First-principles data

DFT-PBEsol predicts that BiFeO6Pb2 (Fm-3m, no. 225) (under 7.5 GPa) (remark: not the ground state) has a lattice constant a of 8.000 Å, a density of 10.06 g/cm³, a mean distance to the nearest neighbour of 2.069 Å, a shortest distance from Bi to its first shell of neighbours of 2.163 Å, a longest distance from Bi to its first shell of neighbours of 2.163 Å and a change in volume of -4.941 %.
DFT-PBEsol predicts that CuOSbSe (R3m, no. 160) (under 2 GPa) has a lattice constant a of 3.921 Å, a lattice constant c of 15.88 Å, a density of 6.602 g/cm³, a mean distance to the nearest neighbour of 2.242 Å, a shortest distance from Sb to its first shell of neighbours of 2.264 Å and a longest distance from Sb to its first shell of neighbours of 2.264 Å.
PBE+U gives O2TlV (P212121, no. 19) a lattice constant a of 5.880 Å, a lattice constant b of 5.890 Å and a lattice constant c of 8.241 Å.
DFT-PBEsol predicts that SiO2 (P1) (-2% biaxial strain in the (001) plane) has a lattice constant a of 4.839 Å, a lattice constant b of 6.968 Å, a lattice constant c of 7.224 Å, a density of 1.971 g/cm³, a mean distance to the nearest neighbour of 1.619 Å and a shortest distance from O to its first shell of neighbours of 1.606 Å. When unstrained SiO2 (α-tridymite, triclinic (pseudo-orthorhombic), P1) is measured, the density is 2.281 g/cm³.
DFT-PBEsol gives PdPt3Si4 (Pm, no. 6) ((100)-plane biaxial strain: -1.2%) a lattice constant a of 5.641 Å, a lattice constant b of 3.524 Å, a lattice constant c of 5.884 Å, a density of 11.41 g/cm³, a mean distance to the nearest neighbour of 2.425 Å and a shortest distance from Pd to its first shell of neighbours of 2.430 Å.
DFT-PBE predicts that BaZn2 (Imma, no. 74) has a lattice constant a of 4.562 Å, a lattice constant b of 7.770 Å, a lattice constant c of 9.719 Å, a density of 5.168 g/cm³, a mean distance to the nearest neighbour of 2.891 Å and a shortest distance from Ba to its first shell of neighbours of 3.547 Å.
DFT-PBE predicts that Sc2SeTe2 (P-6m2) (+1% biaxial strain in the (0001) plane) has a lattice constant a of 4.407 Å, a lattice constant c of 9.346 Å, a density of 4.480 g/cm³, a mean distance to the nearest neighbour of 2.818 Å, a shortest distance from Sc to its first shell of neighbours of 2.544 Å and a longest distance from Sc to its first shell of neighbours of 3.061 Å.
DFT-r2SCAN predicts that CaO6SrTi2 (P4mm, no. 99) has a lattice constant a of 3.883 Å, a lattice constant c of 7.795 Å, a density of 4.512 g/cm³ and a mean distance to the nearest neighbour of 2.067 Å.